Cu (111), bare, reaction Ru(tmm)(CO)3 → Ru(tmm)(CO)2* + CO* (Ru(tmm)(CO)3 = tricarbonyl(trimethylenemethane)ruthenium) at a full inhibitor layer of butyltrihydroxysilane (bound by Si(nBu)(OH)3 → SiC4H11O3* + ½ H2; 5.4 per nm²), less one molecule per cell,, A = 1.48 nm², P = 10 Pa by transition-state theory on r²SCAN+rVV10 (remark: not checked against measurements; a lower path may exist; a surface atom is drawn up, over an unknown barrier; from a constrained structure, not a true saddle; the final products' energy is unknown; the inhibitors move aside, over an unknown barrier; the reference layer relaxed to a lower form; with estimated vibrations) -> log10(r_net / s⁻¹) per site at 150 °C, competing reactions neglected -47.0, log10(r_net / s⁻¹) per site at 250 °C, competing reactions neglected -38.3, log10(r_net / s⁻¹) per site at 350 °C, competing reactions neglected -32.3
β-Mo₂N-type W₂N(001), tetragonal, bare, reaction MoO2Cl2 → MoO2Cl* + Cl* at a full inhibitor layer of (dimethylamino)trimethylsilane (bound by SiMe3(NMe2) → SiC5H14N* + ½ H2; 2.0 per nm²), A = 1.46 nm², P = 10 Pa by transition-state theory on rev-vdW-DF2//r²SCAN+rVV10 (remark: not checked against measurements; from a constrained structure, not a true saddle; its electronic state is in doubt; the product can fall back, so it assumes a further step that takes 1 s; the slab has a lower form; with estimated vibrations) -> log10(r_net / s⁻¹) per site at 250 °C, competing reactions neglected -1.4, log10(r_net / s⁻¹) per site at 400 °C, competing reactions neglected -0.9, log10(r_net / s⁻¹) per site at 550 °C, competing reactions neglected -0.6